First-principles data

When an aluminum atom occupying a hafnium lattice site paired with an aluminum atom occupying a hafnium lattice site in baddeleyite-type hafnium oxide (charge -1, spin 1/2, about C1 symmetry, nucleus: O with 1 Al at 1.92 Å and 1 Hf at 2.18 Å, with the most spin) is calculated with PBEsol on HSE06 geometries (remark: this charge is never the stable one), the ¹⁷O Fermi contact term is -36.5 MHz, the ¹⁷O anisotropic hfi parameter (A∥ − a)/2 is -89.4 MHz, the CQ(¹⁷O) is -9.32 MHz and the integrated spin magnetization in the atom's Voronoi volume is 0.594 electrons.
We ran r2SCAN on HSE06 geometries on a magnesium atom occupying an aluminum lattice site paired with a magnesium atom occupying an aluminum lattice site in theta-alumina (C2/m, No. 12) (charge +1, spin 3/2, on the Al site with 4 O at a mean 1.77 Å and the Al site with 6 O at a mean 1.93 Å, about C1 symmetry, nucleus: O with 3 Al at 1.79 to 1.97 Å, 4.74 Å from the atom with the most spin) (remark: in a test radical the isotropic part was over 25% off the all-electron value) and found that its ¹⁷O Fermi contact term is -20.4 MHz and its ¹⁷O anisotropic hfi parameter (A∥ − a)/2 is -15.9 MHz.